Simulation summary

[r²SCAN] amorphous In-Ga-Zn oxide (In:Ga:Zn = 1:1:4), Zn atom (neighbours O at 1.89, 1.90 and 1.90 Å; nearest metal Zn at 3.01 Å; 2.31 Å from the defect) at an O vacancy (charge +2; the missing O was bonded to 1 In and 3 Zn; nearest metals Zn at 2.0 Å, Zn at 2.3 Å, In at 2.4 Å, Zn at 2.6 Å and Zn at 3.3 Å) (remark: not checked against measurements; a learned potential made the glass; without the cell's charged background, about 0.2 eV higher per unit of positive charge; with the core hole its sign may differ): initial-state Zn 1s binding-energy shift (relative to its element's mean in the defect-free film) = 0.91 eV, initial-state Zn 1s binding-energy shift (relative to the same atom without the defect) = 1.18 eV
[r²SCAN] a-In–Ga–Zn–O with cation ratio In:Ga:Zn = 4:1:1, Zn atom (bonded to 4 O; 3.90 Å from the defect) at interstitial H (charge -1; as H on metal; nearest metals In at 1.9 Å, Zn at 2.0 Å, In at 2.0 Å, Ga at 3.2 Å and In at 3.5 Å) (remark: not checked against measurements; a learned potential made the glass; usually not the lowest form at this charge; without the cell's charged background, about 0.2 eV higher per unit of positive charge; with the core hole its sign may differ): initial-state Zn 1s binding-energy shift (relative to its element's mean in the defect-free film) = 0.14 eV, initial-state Zn 1s binding-energy shift (relative to the same atom without the defect) = -0.04 eV
[r²SCAN] InGaZnO4 (amorphous), Zn atom (bonded to 4 O; 2.91 Å from the defect) at interstitial H (charge -1; as H on metal; nearest metals Ga at 1.7 Å, Zn at 1.8 Å, Ga at 2.9 Å, Zn at 2.9 Å and Ga at 3.2 Å) (remark: not checked against measurements; a learned potential made the glass; usually not the lowest form at this charge; without the cell's charged background, about 0.2 eV higher per unit of positive charge; with the core hole its sign may differ): initial-state Zn 1s binding-energy shift (relative to its element's mean in the defect-free film) = -0.11 eV, initial-state Zn 1s binding-energy shift (relative to the same atom without the defect) = -0.03 eV
[r²SCAN] non-crystalline In-Zn oxide of metal composition In:Zn = 1:3, Zn atom (bonded to 5 O; to 4 O without the defect; 3.83 Å from the defect) at an O vacancy holding one H (charge -1; as H on metal; the missing O was bonded to 4 Zn; nearest metals Zn at 1.3 Å, Zn at 1.7 Å, Zn at 1.7 Å, Zn at 2.8 Å and In at 3.3 Å) (remark: not checked against measurements; a learned potential made the glass; it may ionize in a larger cell; metals trap two of the electrons, and in HSE06 such forms are almost never as stable as charge +1; includes a lasting rearrangement of the glass; without the cell's charged background, about 0.2 eV higher per unit of positive charge; with the core hole its sign may differ): initial-state Zn 1s binding-energy shift (relative to its element's mean in the defect-free film) = -0.34 eV, initial-state Zn 1s binding-energy shift (relative to the same atom without the defect) = -0.27 eV
[r²SCAN] a-In–Ga–Zn–O with cation ratio In:Ga:Zn = 2:2:1, Zn atom (bonded to 4 O; 2.60 Å from the defect) at interstitial H (charge +1; as a hydroxyl; nearest metals Zn at 2.3 Å, In at 2.5 Å, Zn at 2.6 Å, In at 2.6 Å and In at 2.8 Å) (remark: not checked against measurements; a learned potential made the glass; without the cell's charged background, about 0.2 eV higher per unit of positive charge; with the core hole its sign may differ): initial-state Zn 1s binding-energy shift (relative to its element's mean in the defect-free film) = 0.04 eV, initial-state Zn 1s binding-energy shift (relative to the same atom without the defect) = -0.03 eV
[r²SCAN] non-crystalline Ga-Zn oxide of metal composition Ga:Zn = 1:5, Zn atom (neighbours O at 1.96, 1.99 and 2.02 Å; H at 1.70 Å; nearest metal Zn at 2.80 Å; 1.7 Å from the defect) at interstitial H (charge -1; as H on metal; nearest metals Zn at 1.7 Å, Zn at 1.8 Å, Zn at 2.6 Å, Zn at 3.3 Å and Zn at 3.3 Å) (remark: not checked against measurements; a learned potential made the glass; usually not the lowest form at this charge; without the cell's charged background, about 0.2 eV higher per unit of positive charge; with the core hole its sign may differ): initial-state Zn 1s binding-energy shift (relative to its element's mean in the defect-free film) = 0.42 eV, initial-state Zn 1s binding-energy shift (relative to the same atom without the defect) = 0.24 eV
[r²SCAN] a-In–Ga–Zn–O with cation ratio In:Ga:Zn = 4:2:3, Zn atom (bonded to 4 O; 3.22 Å from the defect) at an O vacancy holding two H (charge 0; as two H on metals; the missing O was bonded to 2 In and 2 Ga; nearest metals Ga at 1.7 Å, Ga at 2.2 Å, In at 2.4 Å, In at 2.4 Å and Zn at 3.6 Å) (remark: not checked against measurements; a learned potential made the glass; with the core hole its sign may differ): initial-state Zn 1s binding-energy shift (relative to its element's mean in the defect-free film) = -0.23 eV, initial-state Zn 1s binding-energy shift (relative to the same atom without the defect) = 0.14 eV
[r²SCAN] non-crystalline In-Zn oxide of metal composition In:Zn = 1:2, Zn atom (neighbours O at 1.89, 1.92 and 1.92 Å; nearest metal Zn at 3.06 Å; 2.65 Å from the defect) at an O vacancy (charge +2; the missing O was bonded to 1 In and 3 Zn; nearest metals In at 2.3 Å, Zn at 2.4 Å, Zn at 2.5 Å, Zn at 2.7 Å and Zn at 3.3 Å) (remark: not checked against measurements; a learned potential made the glass; without the cell's charged background, about 0.2 eV higher per unit of positive charge; with the core hole its sign may differ): initial-state Zn 1s binding-energy shift (relative to its element's mean in the defect-free film) = 0.73 eV, initial-state Zn 1s binding-energy shift (relative to the same atom without the defect) = 0.57 eV
[r²SCAN] a-In–Ga–Zn–O with cation ratio In:Ga:Zn = 5:1:6, Zn atom (bonded to 4 O; 2.55 Å from the defect) at an O vacancy holding two H (charge +2; as one H on metal and a hydroxyl; the missing O was bonded to 2 In and 1 Ga; nearest metals Ga at 1.7 Å, In at 2.1 Å, Zn at 3.2 Å, In at 3.3 Å and Zn at 3.4 Å) (remark: not checked against measurements; a learned potential made the glass; without the cell's charged background, about 0.2 eV higher per unit of positive charge; with the core hole its sign may differ): initial-state Zn 1s binding-energy shift (relative to its element's mean in the defect-free film) = -0.08 eV, initial-state Zn 1s binding-energy shift (relative to the same atom without the defect) = 0.04 eV
[r²SCAN] a-In–Ga–Zn–O with cation ratio In:Ga:Zn = 2:1:3, Zn atom (bonded to 4 O; to 5 O without the defect; 2.02 Å from the defect) at an O vacancy (charge 0; the missing O was bonded to 1 In, 2 Ga and 1 Zn; nearest metals Ga at 1.5 Å, In at 1.9 Å, Zn at 2.0 Å, Ga at 2.4 Å and In at 3.2 Å) (remark: not checked against measurements; a learned potential made the glass; with the core hole its sign may differ): initial-state Zn 1s binding-energy shift (relative to its element's mean in the defect-free film) = 0.27 eV, initial-state Zn 1s binding-energy shift (relative to the same atom without the defect) = 0.34 eV
[r²SCAN] a-In–Ga–Zn–O with cation ratio In:Ga:Zn = 2:1:2, Zn atom (bonded to 4 O; 4.00 Å from the defect) at an O vacancy holding one H (charge +1; as H on metal; the missing O was bonded to 1 In, 1 Ga and 1 Zn; nearest metals Ga at 1.8 Å, Zn at 1.9 Å, In at 2.2 Å, In at 3.5 Å and Ga at 3.5 Å) (remark: not checked against measurements; a learned potential made the glass; without the cell's charged background, about 0.2 eV higher per unit of positive charge; with the core hole its sign may differ): initial-state Zn 1s binding-energy shift (relative to its element's mean in the defect-free film) = 0.35 eV, initial-state Zn 1s binding-energy shift (relative to the same atom without the defect) = 0.24 eV
[r²SCAN] non-crystalline Ga-Zn oxide of metal composition Ga:Zn = 1:2, Zn atom (bonded to 3 O and 1 H; to 4 O without the defect; 1.56 Å from the defect) at an O vacancy holding one H (charge -1; as H on metal; the missing O was bonded to 2 Ga and 1 Zn; nearest metals Zn at 1.6 Å, Ga at 1.8 Å, Zn at 3.0 Å, Ga at 3.2 Å and Zn at 3.3 Å) (remark: not checked against measurements; a learned potential made the glass; metals trap two of the electrons, and in HSE06 such forms are almost never as stable as charge +1; without the cell's charged background, about 0.2 eV higher per unit of positive charge; with the core hole its sign may differ): initial-state Zn 1s binding-energy shift (relative to its element's mean in the defect-free film) = 0.96 eV, initial-state Zn 1s binding-energy shift (relative to the same atom without the defect) = 0.26 eV
[r²SCAN] a-In–Ga–Zn–O with cation ratio In:Ga:Zn = 3:1:2, Zn atom (bonded to 4 O; 2.65 Å from the defect) at interstitial H (charge -1; as a hydroxyl; nearest metals Zn at 2.5 Å, Ga at 2.6 Å, Zn at 2.6 Å, Zn at 2.6 Å and In at 2.7 Å) (remark: not checked against measurements; a learned potential made the glass; it may ionize in a larger cell; metals trap two of the electrons, and in HSE06 such forms are almost never as stable as charge +1; includes a lasting rearrangement of the glass; without the cell's charged background, about 0.2 eV higher per unit of positive charge; with the core hole its sign may differ): initial-state Zn 1s binding-energy shift (relative to its element's mean in the defect-free film) = -0.10 eV, initial-state Zn 1s binding-energy shift (relative to the same atom without the defect) = -0.15 eV
[r²SCAN] non-crystalline Ga-Zn oxide of metal composition Ga:Zn = 1:1, Zn atom (bonded to 5 O; 3.14 Å from the defect) at an O vacancy (charge 0; the missing O was bonded to 3 Ga; nearest metals Ga at 1.5 Å, Ga at 1.7 Å, Ga at 2.7 Å, Zn at 3.1 Å and Zn at 3.2 Å) (remark: not checked against measurements; a learned potential made the glass; with the core hole its sign may differ): initial-state Zn 1s binding-energy shift (relative to its element's mean in the defect-free film) = -0.08 eV, initial-state Zn 1s binding-energy shift (relative to the same atom without the defect) = 0.18 eV
[r²SCAN] a-In–Ga–Zn–O with cation ratio In:Ga:Zn = 1:3:2, Zn atom (bonded to 4 O; 2.82 Å from the defect) at interstitial H (charge -1; as H on metal; nearest metals In at 1.8 Å, Ga at 2.7 Å, Ga at 2.7 Å, Zn at 2.8 Å and Zn at 2.9 Å) (remark: not checked against measurements; a learned potential made the glass; usually not the lowest form at this charge; without the cell's charged background, about 0.2 eV higher per unit of positive charge; with the core hole its sign may differ): initial-state Zn 1s binding-energy shift (relative to its element's mean in the defect-free film) = 0.25 eV, initial-state Zn 1s binding-energy shift (relative to the same atom without the defect) = 0.02 eV
[r²SCAN] a-In–Ga–Zn–O with cation ratio In:Ga:Zn = 1:1:2, Zn atom (with a share of the trapped electrons; neighbours O at 1.97, 2.01 and 2.11 Å; nearest metal Ga at 2.57 Å; 3.63 Å from the defect) at interstitial H (charge -1; as a hydroxyl; nearest metals Zn at 2.4 Å, Zn at 2.5 Å, In at 2.7 Å, Zn at 2.8 Å and Zn at 3.3 Å) (remark: not checked against measurements; a learned potential made the glass; metals trap two of the electrons, and in HSE06 such forms are almost never as stable as charge +1; includes a lasting rearrangement of the glass; without the cell's charged background, about 0.2 eV higher per unit of positive charge; with the core hole its sign may differ): initial-state Zn 1s binding-energy shift (relative to its element's mean in the defect-free film) = 0.79 eV, initial-state Zn 1s binding-energy shift (relative to the same atom without the defect) = 0.44 eV
[r²SCAN] a-In–Ga–Zn–O with cation ratio In:Ga:Zn = 5:1:3, Zn atom (bonded to 4 O; 2.91 Å from the defect) at an O vacancy holding one H (charge +1; as H on metal; the missing O was bonded to 3 In and 1 Zn; nearest metals Zn at 1.6 Å, In at 2.1 Å, In at 2.6 Å, Zn at 3.0 Å and In at 3.0 Å) (remark: not checked against measurements; a learned potential made the glass; without the cell's charged background, about 0.2 eV higher per unit of positive charge; with the core hole its sign may differ): initial-state Zn 1s binding-energy shift (relative to its element's mean in the defect-free film) = -0.04 eV, initial-state Zn 1s binding-energy shift (relative to the same atom without the defect) = 0.13 eV
[r²SCAN] amorphous In-Ga-Zn oxide (In:Ga:Zn = 1:2:1), Zn atom (bonded to 5 O; 3.47 Å from the defect) at an O vacancy (charge +2; the missing O was bonded to 2 Ga and 1 Zn; nearest metals Zn at 2.2 Å, Ga at 2.3 Å, Ga at 2.6 Å, Zn at 3.3 Å and Zn at 3.5 Å) (remark: not checked against measurements; a learned potential made the glass; without the cell's charged background, about 0.2 eV higher per unit of positive charge; with the core hole its sign may differ): initial-state Zn 1s binding-energy shift (relative to its element's mean in the defect-free film) = 0.29 eV, initial-state Zn 1s binding-energy shift (relative to the same atom without the defect) = 0.47 eV
[r²SCAN] amorphous Ga-Zn oxide (Ga:Zn = 5:1), Zn atom (bonded to 4 O; to 5 O without the defect; 2.36 Å from the defect) at an O vacancy (charge +2; the missing O was bonded to 3 Ga and 1 Zn; nearest metals Ga at 1.9 Å, Zn at 2.4 Å, Ga at 2.4 Å, Ga at 2.5 Å and Ga at 3.2 Å) (remark: not checked against measurements; a learned potential made the glass; without the cell's charged background, about 0.2 eV higher per unit of positive charge; with the core hole its sign may differ): initial-state Zn 1s binding-energy shift (relative to its element's mean in the defect-free film) = 0.65 eV, initial-state Zn 1s binding-energy shift (relative to the same atom without the defect) = 0.72 eV
[r²SCAN] non-crystalline In-Zn oxide of metal composition In:Zn = 1:5, Zn atom (bonded to 5 O; 3.66 Å from the defect) at an O vacancy holding one H (charge -1; as H on metal; the missing O was bonded to 4 Zn; nearest metals Zn at 1.8 Å, Zn at 1.9 Å, Zn at 2.4 Å, Zn at 2.6 Å and Zn at 3.2 Å) (remark: not checked against measurements; a learned potential made the glass; it may ionize in a larger cell; metals trap two of the electrons, and in HSE06 such forms are almost never as stable as charge +1; without the cell's charged background, about 0.2 eV higher per unit of positive charge; with the core hole its sign may differ): initial-state Zn 1s binding-energy shift (relative to its element's mean in the defect-free film) = -0.33 eV, initial-state Zn 1s binding-energy shift (relative to the same atom without the defect) = -0.14 eV
[r²SCAN] a-In–Ga–Zn–O with cation ratio In:Ga:Zn = 10:1:1, Zn atom (bonded to 5 O; 3.64 Å from the defect) at interstitial H (charge +1; as a hydroxyl; nearest metals Zn at 2.2 Å, In at 2.5 Å, In at 2.6 Å, In at 2.7 Å and In at 2.9 Å) (remark: not checked against measurements; a learned potential made the glass; without the cell's charged background, about 0.2 eV higher per unit of positive charge; with the core hole its sign may differ): initial-state Zn 1s binding-energy shift (relative to its element's mean in the defect-free film) = -0.37 eV, initial-state Zn 1s binding-energy shift (relative to the same atom without the defect) = -0.01 eV
[r²SCAN] non-crystalline In-Zn oxide of metal composition In:Zn = 1:1, Zn atom (bonded to 4 O; 2.74 Å from the defect) at an O vacancy (charge 0; the missing O was bonded to 1 In and 3 Zn; nearest metals Zn at 1.5 Å, Zn at 1.7 Å, Zn at 1.7 Å, Zn at 2.7 Å and In at 3.0 Å) (remark: not checked against measurements; a learned potential made the glass; it may ionize in a larger cell; includes a lasting rearrangement of the glass; with the core hole its sign may differ): initial-state Zn 1s binding-energy shift (relative to its element's mean in the defect-free film) = -0.22 eV, initial-state Zn 1s binding-energy shift (relative to the same atom without the defect) = -0.34 eV
[r²SCAN] amorphous In-Ga-Zn oxide (In:Ga:Zn = 2:1:1), Zn atom (bonded to 4 O; 3.27 Å from the defect) at an O vacancy holding one H (charge +1; as H on metal; the missing O was bonded to 1 In and 2 Ga; nearest metals In at 1.9 Å, Ga at 2.4 Å, Ga at 2.7 Å, Zn at 3.2 Å and Zn at 3.3 Å) (remark: not checked against measurements; a learned potential made the glass; without the cell's charged background, about 0.2 eV higher per unit of positive charge; with the core hole its sign may differ): initial-state Zn 1s binding-energy shift (relative to its element's mean in the defect-free film) = 0.05 eV, initial-state Zn 1s binding-energy shift (relative to the same atom without the defect) = -0.03 eV
[r²SCAN] amorphous In-Zn oxide (In:Zn = 2:1), Zn atom (bonded to 4 O; 3.12 Å from the defect) at an O vacancy holding two H (charge 0; as two H on metals; the missing O was bonded to 2 In and 2 Zn; nearest metals In at 2.1 Å, Zn at 2.2 Å, Zn at 2.3 Å, In at 2.3 Å and Zn at 3.3 Å) (remark: not checked against measurements; a learned potential made the glass; with the core hole its sign may differ): initial-state Zn 1s binding-energy shift (relative to its element's mean in the defect-free film) = 0.16 eV, initial-state Zn 1s binding-energy shift (relative to the same atom without the defect) = -0.15 eV